Calculated properties

Task: estimate the r2SCAN result for an O vacancy (charge +1; the missing O was bonded to 2 Ga and 2 Zn; nearest metals Ga at 1.7 Å, Zn at 2.1 Å, Zn at 2.3 Å, Ga at 2.6 Å and Zn at 3.5 Å) in low-density amorphous structure of InGaZnO<sub>4</sub> at 5.24 grams per cubic centimetre (remark: not checked against measurements; a learned potential made the glass; the structure isn't a minimum in HSE06; this form is never the stable one in HSE06).
Answer: rms EPR linewidth ΔB<sub>rms</sub> (whole pattern, In, Ga and H hyperfine structure) 77.4 mT, standard deviation σ of the entire In, Ga and H hyperfine pattern in ESR after removing the nucleus with the largest contribution 22.3 mT and effective fraction of the ~170-atom cell over which the spin is delocalised (participation ratio) 0.037

Task: estimate the r2SCAN result for an O vacancy (charge +1; the missing O was bonded to 3 In and 1 Ga; nearest metals In at 1.9 Å, In at 2.1 Å, Ga at 2.4 Å, In at 2.6 Å and In at 3.8 Å) in amorphous In-Ga mixed oxide with a molar In-to-Ga ratio of 1:1 (remark: not checked against measurements; a learned potential made the glass; this form is never the stable one in HSE06).
Answer: rms EPR linewidth ΔB<sub>rms</sub> (whole pattern, In, Ga and H hyperfine structure) 323.6 mT, standard deviation σ of the entire In, Ga and H hyperfine pattern in ESR after removing the nucleus with the largest contribution 40.6 mT and effective fraction of the ~180-atom cell over which the spin is delocalised (participation ratio) 0.045